| formula | symmetry | case | method | result |
|---|---|---|---|---|
| Ga1 Li2 Te4 Tl1 | I-4 | uniaxially strained by -1% along [001] | PBEsol+D3 | energy relative to the unstrained cell 0.188 meV/atom; uniaxial stress, positive in tension -0.201 GPa |
| Cd2 Hg1 Mg2 Te5 | R3m | (0001) plane strained biaxially by -3.6% | GGA-PBEsol | energy relative to the unstrained cell 19.61 meV/atom; mean in-plane stress, positive in tension -2.620 GPa |
| Bi1 In1 O2 | P6₃/mmc | -3.6% (11-20) biaxial strain, out-of-plane dimension fixed | PET-OMat-S (machine-learned potential) | energy relative to the unstrained cell 41.72 meV/atom; mean in-plane stress, positive in tension -11.84 GPa |
| rock-salt InP | - | uniaxially strained by -0.75% along [111] | PET-OMat-S (machine-learned potential) | energy relative to the unstrained cell 0.239 meV/atom; uniaxial stress, positive in tension -0.486 GPa |
| Bi1 Li1 O1 Se1 | P4/nmm | -2.25% (001) biaxial strain, out-of-plane dimension fixed | AM05+SOC | energy relative to the unstrained cell 11.04 meV/atom; mean in-plane stress, positive in tension -4.599 GPa |
| TiCr5 | C2/m | -0.8% biaxial strain in the (010) plane | MACE-MPA-0 (machine-learned potential) | energy relative to the unstrained cell 1.359 meV/atom; mean in-plane stress, positive in tension -2.219 GPa |
| Br2 Cl1 In1 Mg1 | P4/mmm | uniaxially strained by +3% along [110] | GGA-PBEsol | energy relative to the unstrained cell 2.661 meV/atom; uniaxial stress, positive in tension 1.078 GPa |
| Ga1 Mn1 V1 | I4mm | uniaxially strained by +1.5% along [001] | PET-OMat-S (machine-learned potential) | energy relative to the unstrained cell 1.104 meV/atom; uniaxial stress, positive in tension 1.870 GPa |